Calculated properties

[r2SCAN+rVV10 with HSE06 band edges] MgBr2 (0001) (P-3m1) contacted by Cu (111) (Fm-3m) (remark: this method failed a lab check: a barrier's change between two metals on one substrate): electron Schottky barrier = 1.69 eV, hole Schottky barrier = 3.76 eV
[r2SCAN+rVV10 with HSE06 band edges] P-3m1 MgCl2(0001) on F-43m GaP(110): valence band offset E_v(MgCl2) − E_v(GaP) = -3.26 eV, conduction band offset E_c(MgCl2) − E_c(GaP) = 1.53 eV
[r2SCAN+rVV10 with HSE06 band edges] NaI (110) (Fm-3m)/P (010) (Cmce) heterointerface, coincidence cell 2: valence band offset E_v(NaI) − E_v(P) = -1.23 eV, conduction band offset E_c(NaI) − E_c(P) = 2.85 eV
[r2SCAN+rVV10 with HSE06 band edges] P63mc BeO(10-10) on Fd-3m ZnCr2O4(100): valence band offset E_v(BeO) − E_v(ZnCr2O4) = -0.773 eV, conduction band offset E_c(BeO) − E_c(ZnCr2O4) = 4.57 eV